Relaxed structures from a DFT study of B on Si's site at the Frank partial of vacancy type in Si (Fd-3m)

They can include metastable forms and reference structures, such as a clean host or a free molecule. Learned potentials proposed many of the starting structures, and made any amorphous part.

The defect in the dipole's cell (BSi615, charge +1), relaxed in r2SCAN:
616
Lattice="21.269 -20.057 -2.2998 19.0102 20.057 1.6686 0 0 15.3992" pbc="T T T"
Si 31.854 -7.035 -0.551
Si 34.034 -6.04 -0.587
Si 34.039 -3.646 -0.61
Si 29.591 -3.121 -0.614
Si 36.276 -2.788 -0.621
Si 22.998 -13.382 -0.362
Si 23.029 -11.029 -0.365
Si 29.713 -10.582 -0.446
Si 25.254 -10.15 -0.393
Si 25.29 -7.789 -0.391
Si 20.738 -7.297 -0.354
Si 27.472 -6.769 -0.428
Si 27.506 -4.384 -0.402
Si 22.935 -4.213 -0.353
Si 18.601 -1.14 -0.362
Si 18.439 -17.278 -0.341
Si 20.713 -16.524 -0.349
Si 20.742 -14.174 -0.342
Si 16.185 -13.325 -0.305
Si 16.199 -10.964 -0.295
Si 18.481 -10.343 -0.329
Si 18.498 -8.025 -0.335
Si 14.017 -6.887 -0.294
Si 20.734 -4.991 -0.347
Si 14.034 -4.552 -0.33
Si 16.341 -4.174 -0.342
Si 22.802 -1.932 -0.269
Si 11.759 -9.725 -0.197
Si 11.727 -7.335 -0.164
Si 24.921 -1.117 -0.157
Si 7.359 -6.06 -0.085
Si 24.908 1.155 -0.097
Si 7.391 -3.639 -0.044
Si 9.661 -2.89 -0.048
Si 2.82 -0.383 0.041
Si 7.315 0.443 0.126
Si 9.553 -0.348 0.241
Si 27.196 1.25 0.296
Si 30.688 0.379 1.076
Si 32.93 -0.426 1.213
Si 30.711 -3.858 1.334
Si 32.9 -2.859 1.312
Si 13.183 -1.369 1.276
Si 39.699 -0.381 1.303
Si 37.447 0.395 1.28
Si 30.711 -6.295 1.375
Si 15.462 -1.139 1.438
Si 30.624 2.906 1.359
Si 32.89 3.653 1.362
Si 32.921 6.069 1.405
Si 26.369 -13.249 1.535
Si 26.397 -10.871 1.525
Si 28.574 -9.865 1.483
Si 28.61 -7.472 1.481
Si 24.134 -7.106 1.54
Si 26.327 -3.741 1.539
Si 15.44 1.127 1.535
Si 28.553 7.34 1.483
Si 28.52 9.73 1.516
Si 21.863 -17.287 1.573
Si 24.121 -16.488 1.566
Si 17.319 -14.125 1.612
Si 24.143 -14.124 1.559
Si 19.598 -13.422 1.587
Si 19.626 -11.082 1.59
Si 21.881 -10.307 1.564
Si 15.106 -10.103 1.637
Si 21.907 -7.971 1.565
Si 15.104 -7.758 1.626
Si 17.394 -7.248 1.593
Si 17.416 -4.95 1.583
Si 24.152 -4.769 1.558
Si 19.635 -4.232 1.579
Si 12.966 -3.658 1.593
Si 19.616 -1.926 1.571
Si 21.759 -1.155 1.634
Si 17.551 1.952 1.611
Si 26.265 6.884 1.618
Si 24.084 10.97 1.618
Si 24.095 13.334 1.625
Si 12.831 -10.658 1.71
Si 21.706 1.147 1.68
Si 17.361 4.23 1.683
Si 23.953 4.181 1.675
Si 12.776 4.426 1.74
Si 26.264 4.547 1.661
Si 19.563 5.007 1.676
Si 19.549 7.313 1.68
Si 14.993 7.812 1.716
Si 21.79 8.035 1.661
Si 15.022 10.172 1.716
Si 21.801 10.355 1.652
Si 17.252 11.045 1.687
Si 17.279 13.397 1.682
Si 19.536 14.186 1.662
Si 19.562 16.536 1.667
Si 21.837 17.289 1.66
Si 8.413 -7.004 1.823
Si 10.658 -6.376 1.786
Si 10.661 -3.955 1.835
Si 26.246 -1.402 1.759
Si 23.856 1.906 1.784
Si 12.803 6.806 1.755
Si 10.562 10.613 1.77
Si 3.977 -3.555 1.909
Si 6.248 -2.805 1.898
Si 3.997 2.802 1.942
Si 10.694 3.152 1.932
Si 6.231 3.666 1.933
Si 6.241 6.062 1.908
Si 8.418 7.067 1.876
Si 6.2 -0.389 2.026
B 27.635 0.131 2.046
Si 3.96 0.408 1.977
Si 10.571 0.684 2.223
Si 29.454 -0.575 2.842
Si 12.613 -0.117 3.144
Si 34.067 0.405 3.144
Si 34.039 -3.646 3.236
Si 29.536 -3.067 3.23
Si 36.277 -2.788 3.227
Si 36.308 -0.395 3.194
Si 31.854 -7.038 3.294
Si 34.034 -6.04 3.261
Si 34.029 2.818 3.27
Si 36.3 3.567 3.259
Si 29.613 3.958 3.326
Si 31.863 7.009 3.345
Si 29.712 -10.582 3.402
Si 27.467 -6.777 3.412
Si 27.499 -4.397 3.424
Si 16.459 -1.904 3.384
Si 29.617 6.379 3.381
Si 18.439 -17.278 3.508
Si 20.713 -16.525 3.5
Si 20.742 -14.174 3.507
Si 22.997 -13.383 3.486
Si 16.182 -13.328 3.544
Si 23.027 -11.03 3.484
Si 18.48 -10.345 3.52
Si 25.253 -10.153 3.453
Si 18.496 -8.027 3.514
Si 25.287 -7.792 3.456
Si 20.736 -7.301 3.493
Si 20.73 -4.995 3.499
Si 14.035 -4.552 3.52
Si 16.342 -4.174 3.508
Si 22.93 -4.219 3.488
Si 18.604 -1.139 3.487
Si 18.558 1.162 3.539
Si 14.231 1.587 3.455
Si 25.183 7.757 3.548
Si 25.174 10.105 3.535
Si 27.447 10.662 3.459
Si 16.197 -10.966 3.554
Si 14.018 -6.887 3.556
Si 22.779 -1.94 3.554
Si 24.889 -1.119 3.62
Si 20.706 1.937 3.601
Si 27.317 3.587 3.561
Si 13.978 3.873 3.64
Si 20.655 4.242 3.598
Si 16.167 4.824 3.617
Si 22.875 4.957 3.595
Si 16.161 7.151 3.633
Si 22.891 7.256 3.582
Si 18.388 7.997 3.61
Si 18.404 10.33 3.608
Si 13.881 10.892 3.646
Si 20.658 11.097 3.582
Si 13.906 13.269 3.635
Si 20.683 13.436 3.582
Si 16.134 14.138 3.611
Si 22.961 14.137 3.558
Si 16.153 16.501 3.603
Si 18.412 17.299 3.595
Si 11.759 -9.725 3.653
Si 11.727 -7.334 3.686
Si 24.862 1.149 3.722
Si 27.167 1.25 3.69
Si 11.666 7.501 3.692
Si 11.701 9.893 3.688
Si 7.359 -6.06 3.765
Si 7.392 -3.64 3.806
Si 9.662 -2.89 3.802
Si 9.56 6.334 3.8
Si 2.82 -0.383 3.891
Si 0.57 0.392 3.867
Si 7.368 2.88 3.861
Si 9.549 3.9 3.85
Si 7.316 0.443 3.977
Si 9.554 -0.348 4.092
Si 30.647 0.357 4.851
Si 32.911 -0.422 5.02
Si 30.705 -3.851 5.148
Si 13.183 -1.369 5.126
Si 37.449 0.395 5.128
Si 30.709 -6.29 5.211
Si 32.895 -2.855 5.151
Si 39.7 -0.381 5.152
Si 30.607 2.894 5.208
Si 32.878 3.648 5.21
Si 28.573 -9.863 5.331
Si 28.609 -7.469 5.325
Si 15.462 -1.139 5.288
Si 32.917 6.066 5.254
Si 28.556 7.34 5.331
Si 21.863 -17.287 5.423
Si 24.121 -16.487 5.416
Si 24.142 -14.123 5.408
Si 19.594 -13.426 5.436
Si 26.369 -13.249 5.384
Si 19.622 -11.088 5.44
Si 26.396 -10.87 5.373
Si 21.875 -10.317 5.413
Si 21.895 -7.985 5.414
Si 17.397 -7.246 5.442
Si 24.12 -7.136 5.389
Si 17.42 -4.948 5.433
Si 24.12 -4.809 5.407
Si 19.639 -4.229 5.428
Si 26.305 -3.853 5.379
Si 12.967 -3.658 5.443
Si 19.624 -1.924 5.419
Si 15.441 1.127 5.383
Si 28.52 9.73 5.366
Si 17.317 -14.129 5.461
Si 15.109 -10.1 5.487
Si 15.106 -7.755 5.476
Si 21.771 -1.152 5.477
Si 21.727 1.15 5.53
Si 17.552 1.951 5.46
Si 17.362 4.229 5.533
Si 23.953 4.186 5.522
Si 26.265 4.523 5.487
Si 19.563 5.006 5.526
Si 26.272 6.867 5.458
Si 19.55 7.312 5.53
Si 21.791 8.036 5.51
Si 21.802 10.355 5.502
Si 17.252 11.044 5.537
Si 24.085 10.971 5.467
Si 24.095 13.334 5.475
Si 17.28 13.396 5.532
Si 19.536 14.185 5.512
Si 19.563 16.536 5.517
Si 21.838 17.289 5.51
Si 12.835 -10.653 5.56
Si 10.658 -6.376 5.636
Si 26.066 -1.564 5.567
Si 23.878 1.914 5.632
Si 12.777 4.426 5.59
Si 12.803 6.805 5.605
Si 14.994 7.811 5.566
Si 15.023 10.171 5.566
Si 10.562 10.612 5.617
Si 8.413 -7.005 5.673
Si 10.662 -3.955 5.685
Si 6.249 -2.805 5.748
Si 8.417 7.067 5.725
Si 3.978 -3.557 5.76
Si 27.676 0.152 5.813
Si 3.959 0.408 5.827
Si 3.997 2.802 5.791
Si 10.695 3.152 5.782
Si 6.231 3.666 5.782
Si 6.241 6.062 5.758
Si 6.2 -0.39 5.876
Si 10.573 0.684 6.074
Si 29.696 -0.665 6.777
Si 36.296 -0.394 7.033
Si 12.616 -0.116 6.995
Si 34.048 0.403 6.974
Si 31.852 -7.034 7.135
Si 34.032 -6.039 7.108
Si 34.037 -3.644 7.078
Si 29.581 -3.124 7.084
Si 36.274 -2.786 7.073
Si 34.024 2.816 7.116
Si 36.296 3.564 7.107
Si 16.462 -1.903 7.233
Si 29.622 3.968 7.178
Si 29.624 6.386 7.233
Si 31.868 7.015 7.196
Si 20.711 -16.526 7.35
Si 22.996 -13.384 7.337
Si 23.027 -11.032 7.334
Si 29.712 -10.581 7.25
Si 25.254 -10.155 7.304
Si 25.287 -7.796 7.306
Si 20.735 -7.301 7.344
Si 27.473 -6.783 7.265
Si 27.504 -4.404 7.281
Si 22.928 -4.218 7.343
Si 18.608 -1.138 7.335
Si 14.236 1.587 7.306
Si 27.448 10.662 7.309
Si 18.436 -17.279 7.356
Si 20.741 -14.176 7.357
Si 16.185 -13.327 7.395
Si 16.198 -10.964 7.404
Si 18.48 -10.345 7.37
Si 18.496 -8.027 7.365
Si 14.019 -6.886 7.406
Si 20.728 -4.995 7.351
Si 14.037 -4.551 7.37
Si 16.343 -4.173 7.358
Si 22.762 -1.938 7.414
Si 18.56 1.163 7.387
Si 20.707 1.935 7.446
Si 27.32 3.67 7.435
Si 20.657 4.24 7.447
Si 22.876 4.957 7.446
Si 22.893 7.256 7.432
Si 25.186 7.75 7.391
Si 25.176 10.1 7.381
Si 20.659 11.096 7.432
Si 20.683 13.435 7.432
Si 22.962 14.135 7.409
Si 18.412 17.299 7.444
Si 11.761 -9.722 7.504
Si 11.729 -7.333 7.536
Si 24.869 -1.114 7.495
Si 13.979 3.872 7.491
Si 16.169 4.823 7.468
Si 16.162 7.15 7.484
Si 11.666 7.501 7.541
Si 18.39 7.996 7.46
Si 11.701 9.893 7.536
Si 18.405 10.328 7.458
Si 13.881 10.892 7.495
Si 13.905 13.269 7.483
Si 16.134 14.139 7.46
Si 16.153 16.502 7.451
Si 7.359 -6.06 7.615
Si 24.854 1.153 7.587
Si 9.559 6.334 7.649
Si 7.392 -3.64 7.656
Si 9.662 -2.891 7.652
Si 2.82 -0.383 7.74
Si 0.57 0.392 7.716
Si 27.133 1.378 7.723
Si 7.367 2.88 7.711
Si 9.549 3.9 7.7
Si 7.315 0.443 7.826
Si 9.554 -0.349 7.941
Si 30.722 0.364 8.759
Si 32.958 -0.427 8.889
Si 30.728 -3.877 9.014
Si 32.909 -2.861 9.005
Si 13.188 -1.37 8.976
Si 39.694 -0.38 8.999
Si 37.441 0.394 8.973
Si 30.717 -6.307 9.067
Si 15.468 -1.139 9.14
Si 30.618 2.904 9.061
Si 32.887 3.651 9.06
Si 32.921 6.07 9.104
Si 26.369 -13.25 9.235
Si 26.396 -10.873 9.224
Si 28.574 -9.867 9.182
Si 28.611 -7.475 9.178
Si 24.121 -7.137 9.239
Si 26.308 -3.856 9.233
Si 15.446 1.127 9.235
Si 28.556 7.344 9.183
Si 28.522 9.733 9.216
Si 21.862 -17.288 9.272
Si 24.12 -16.488 9.265
Si 17.318 -14.128 9.312
Si 24.142 -14.124 9.259
Si 19.595 -13.426 9.287
Si 19.622 -11.087 9.29
Si 21.876 -10.317 9.264
Si 15.109 -10.101 9.338
Si 21.895 -7.985 9.265
Si 15.106 -7.756 9.326
Si 17.396 -7.246 9.293
Si 17.418 -4.948 9.284
Si 24.122 -4.81 9.259
Si 19.637 -4.23 9.28
Si 12.968 -3.658 9.293
Si 19.616 -1.924 9.273
Si 21.759 -1.15 9.337
Si 17.558 1.95 9.312
Si 26.267 6.894 9.32
Si 24.087 10.963 9.318
Si 24.097 13.329 9.324
Si 12.834 -10.654 9.411
Si 26.072 -1.566 9.426
Si 21.711 1.151 9.387
Si 17.365 4.228 9.383
Si 23.951 4.187 9.374
Si 12.777 4.426 9.439
Si 26.256 4.56 9.363
Si 19.566 5.004 9.377
Si 19.552 7.31 9.38
Si 14.993 7.812 9.415
Si 21.793 8.034 9.361
Si 15.023 10.171 9.415
Si 21.803 10.353 9.352
Si 17.252 11.045 9.386
Si 17.279 13.397 9.381
Si 19.536 14.186 9.362
Si 19.563 16.536 9.366
Si 21.837 17.289 9.359
Si 8.413 -7.004 9.523
Si 10.659 -6.376 9.486
Si 10.663 -3.954 9.535
Si 23.856 1.915 9.492
Si 12.803 6.805 9.454
Si 10.561 10.615 9.463
Si 3.977 -3.556 9.608
Si 6.248 -2.805 9.597
Si 3.996 2.802 9.641
Si 10.694 3.152 9.632
Si 6.231 3.666 9.632
Si 6.241 6.062 9.607
Si 8.417 7.068 9.574
Si 6.199 -0.389 9.726
Si 27.68 0.141 9.737
Si 3.958 0.408 9.677
Si 10.572 0.684 9.922
Si 29.716 -0.668 10.64
Si 12.614 -0.116 10.842
Si 34.07 0.405 10.842
Si 34.045 -3.647 10.933
Si 29.589 -3.13 10.935
Si 36.28 -2.788 10.925
Si 36.31 -0.395 10.892
Si 31.857 -7.041 10.993
Si 34.036 -6.042 10.96
Si 34.029 2.818 10.969
Si 36.3 3.566 10.958
Si 29.621 3.965 11.032
Si 31.868 7.014 11.046
Si 29.712 -10.581 11.103
Si 27.475 -6.784 11.117
Si 27.509 -4.404 11.134
Si 16.465 -1.903 11.087
Si 29.624 6.385 11.083
Si 18.439 -17.278 11.208
Si 20.713 -16.525 11.2
Si 20.741 -14.175 11.207
Si 22.997 -13.384 11.187
Si 16.184 -13.326 11.245
Si 23.027 -11.032 11.184
Si 18.48 -10.345 11.22
Si 25.254 -10.155 11.155
Si 18.496 -8.027 11.215
Si 25.288 -7.795 11.157
Si 20.735 -7.301 11.194
Si 20.73 -4.994 11.202
Si 14.036 -4.551 11.221
Si 16.343 -4.173 11.209
Si 22.93 -4.217 11.194
Si 18.611 -1.139 11.195
Si 18.562 1.162 11.243
Si 14.232 1.587 11.153
Si 25.176 10.099 11.239
Si 27.447 10.663 11.159
Si 16.198 -10.965 11.254
Si 14.018 -6.886 11.256
Si 22.765 -1.937 11.269
Si 20.71 1.934 11.311
Si 27.319 3.67 11.295
Si 13.978 3.873 11.34
Si 20.658 4.24 11.301
Si 16.168 4.824 11.316
Si 22.878 4.955 11.301
Si 16.161 7.151 11.332
Si 22.893 7.254 11.285
Si 25.186 7.75 11.26
Si 18.389 7.997 11.308
Si 18.404 10.329 11.307
Si 13.88 10.893 11.344
Si 20.659 11.097 11.281
Si 13.904 13.27 11.331
Si 20.683 13.436 11.282
Si 16.133 14.139 11.308
Si 22.961 14.135 11.256
Si 16.151 16.503 11.298
Si 18.411 17.3 11.293
Si 11.759 -9.725 11.354
Si 11.728 -7.335 11.386
Si 24.873 -1.113 11.352
Si 24.847 1.155 11.443
Si 11.665 7.503 11.389
Si 11.699 9.895 11.384
Si 7.359 -6.059 11.464
Si 7.392 -3.639 11.505
Si 9.662 -2.89 11.502
Si 9.548 3.901 11.549
Si 9.559 6.335 11.499
Si 2.817 -0.383 11.59
Si 0.564 0.392 11.566
Si 27.122 1.384 11.633
Si 7.367 2.881 11.561
Si 7.316 0.443 11.676
Si 9.554 -0.348 11.791
Si 30.718 0.369 12.617
Si 32.955 -0.427 12.745
Si 13.183 -1.369 12.825
Si 37.443 0.395 12.832
Si 30.718 -6.306 12.92
Si 30.732 -3.876 12.868
Si 32.912 -2.861 12.856
Si 39.696 -0.381 12.854
Si 30.619 2.904 12.915
Si 32.888 3.651 12.912
Si 28.573 -9.863 13.035
Si 28.61 -7.469 13.034
Si 15.461 -1.139 12.987
Si 32.92 6.069 12.955
Si 28.554 7.34 13.034
Si 21.863 -17.287 13.123
Si 24.121 -16.487 13.116
Si 24.143 -14.123 13.109
Si 19.596 -13.425 13.137
Si 26.369 -13.249 13.085
Si 19.623 -11.086 13.14
Si 26.397 -10.87 13.076
Si 21.877 -10.316 13.114
Si 21.897 -7.984 13.115
Si 17.396 -7.247 13.143
Si 24.123 -7.134 13.09
Si 17.419 -4.948 13.134
Si 24.126 -4.807 13.111
Si 19.639 -4.229 13.131
Si 26.313 -3.851 13.086
Si 12.966 -3.658 13.143
Si 19.63 -1.923 13.13
Si 15.438 1.127 13.084
Si 28.52 9.731 13.066
Si 17.318 -14.128 13.162
Si 15.106 -10.103 13.187
Si 15.105 -7.758 13.176
Si 21.778 -1.153 13.201
Si 21.728 1.149 13.247
Si 17.548 1.952 13.159
Si 17.362 4.23 13.233
Si 23.958 4.183 13.227
Si 26.271 4.521 13.248
Si 19.563 5.007 13.226
Si 26.272 6.867 13.184
Si 19.549 7.313 13.229
Si 21.79 8.035 13.211
Si 21.801 10.355 13.201
Si 17.251 11.045 13.236
Si 24.084 10.972 13.167
Si 24.095 13.335 13.174
Si 17.278 13.397 13.231
Si 19.535 14.186 13.211
Si 19.561 16.537 13.216
Si 21.836 17.289 13.208
Si 12.831 -10.659 13.26
Si 10.658 -6.376 13.335
Si 26.08 -1.561 13.286
Si 12.777 4.427 13.289
Si 12.802 6.807 13.304
Si 14.993 7.813 13.264
Si 15.022 10.173 13.265
Si 10.563 10.61 13.316
Si 8.413 -7.004 13.372
Si 10.661 -3.955 13.385
Si 6.248 -2.804 13.447
Si 23.878 1.91 13.365
Si 8.417 7.068 13.426
Si 3.977 -3.555 13.458
Si 3.958 0.408 13.526
Si 3.996 2.802 13.491
Si 10.694 3.152 13.481
Si 6.231 3.666 13.482
Si 6.24 6.063 13.458
Si 6.199 -0.389 13.575
Si 27.664 0.157 13.657
Si 10.572 0.684 13.772
Si 29.721 -0.659 14.497
Si 36.299 -0.395 14.748
Si 12.613 -0.116 14.693
Si 34.053 0.403 14.705
Si 34.029 2.818 14.82
Si 36.3 3.565 14.808
Si 16.458 -1.905 14.933
Si 29.607 3.954 14.884
Si 29.613 6.376 14.931
Si 31.861 7.006 14.896
Si 14.231 1.588 15.004
Si 27.447 10.662 15.009
Si 18.55 1.161 15.088
Si 20.655 4.243 15.148
Si 22.877 4.955 15.148
Si 22.89 7.255 15.133
Si 25.182 7.76 15.101
Si 25.173 10.106 15.084
Si 20.658 11.097 15.131
Si 20.682 13.437 15.131
Si 22.961 14.137 15.107
Si 18.411 17.299 15.145
Si 20.695 1.937 15.151
Si 27.321 3.559 15.181
Si 13.977 3.873 15.19
Si 16.166 4.825 15.167
Si 16.16 7.152 15.182
Si 11.666 7.502 15.241
Si 18.388 7.998 15.158
Si 11.7 9.894 15.237
Si 18.403 10.33 15.157
Si 13.881 10.893 15.196
Si 13.905 13.269 15.184
Si 16.133 14.139 15.16
Si 16.152 16.502 15.152
Si 9.559 6.334 15.349
Si 0.569 0.392 15.417
Si 7.367 2.881 15.41
Si 9.548 3.9 15.399
